Simulation summary

- ThNbC2 (Pnma): r²SCAN G 110 GPa, Young's modulus of elasticity 280 GPa
- Mg2ZnBeTe4 (I-4): r²SCAN G 21 GPa, Young's modulus of elasticity 53 GPa
- TiV2W4Hg (P4/nmm): r²SCAN G 67 GPa, Young's modulus of elasticity 179 GPa
- Na2NbI6 (R-3): r2SCAN+rVV10 G 6 GPa, Young's modulus of elasticity 16 GPa
- MoOsAlSi2 (I4mm): r²SCAN G 132 GPa, Young's modulus of elasticity 329 GPa
- Ga3AsS3 (Pmn21): r²SCAN G 27 GPa, Young's modulus of elasticity 66 GPa
- In3Al3SiS8 (P222): GGA-PBEsol G 19 GPa, Young's modulus of elasticity 47 GPa
- MnFe3Co4 (Im-3m): r²SCAN G 125 GPa, Young's modulus of elasticity 311 GPa